barium aluminum tantalate (Ba₂AlTaO₆) [P4/mmm] by PBE (remark: doubtful) → electron band mass 0.43 m0